Formula & System & Method & Remark & Result \\
\hline
(101) face of α-cristobalite (SiO2) bearing 4.9 single silanols (≡Si–OH) per square nanometre & reaction O-H* + GeCl4 + H2O → O-GeCl3* + HCl + H2O (first ligand exchange), A_cell = 1.63 nm² & RPBE//r2SCAN+rVV10 & not checked against measurements & co-adsorption energy of both molecules before reaction, negative if bound -0.10 eV; ΔE_rxn (separated reactants → separated products) 0.42 eV; ΔE_rxn (separated reactants → separated products, best site found) 0.46 eV; reaction energy from isolated reactants to adsorbed products (before desorption) 0.61 eV; combined desorption energy of both gaseous products -0.20 eV \\
β-Si3N4(10-10) surface with 4.5 NH2 groups and 4.5 NH groups per nm² & etch step (*N)3Si(OH) + H2O(g) + H2O(g) → (*N)2Si(OH)2 + *NH + H2O(g) (H2O breaking the Si-N back bond, with a second H2O as the proton's relay), A_cell = 1.32 nm² & HSE06-D3(BJ)//r2SCAN+rVV10 with a CCSD(T) cluster correction & not checked against measurements & co-adsorption energy of the two reactant molecules (negative if bound) -1.19 eV; ΔE (separated reactants → separated products) 0.36 eV; reaction energy from separated reactants to adsorbed products 0.07 eV \\
Ge(100)-(2×1), with one OH and one H on each dimer, and every OH on the same side of the row & etch step (*Ge)2(*GeH)Ge(OH) + HF(g) + HF(g) → (*Ge)(*GeH)GeF(OH) + *GeH + HF(g) (HF breaking the Ge-Ge back bond, with a second HF as the proton's relay), at the Ge that starts bonded to O at 1.80, Ge at 2.44, Ge at 2.45 and Ge at 2.52 Å, whose 2.44 Å bond breaks, 1.28 nm² cell & r2SCAN+rVV10 & not checked against measurements & co-adsorption energy of the two reactant molecules (negative if bound) -1.70 eV; ΔE (separated reactants → separated products) -0.13 eV; reaction energy ΔE at the most favourable site found (isolated reactants to isolated products) -0.19 eV; reaction energy from separated reactants to adsorbed products -0.76 eV; desorption energy E_des of the volatile product 0.63 eV \\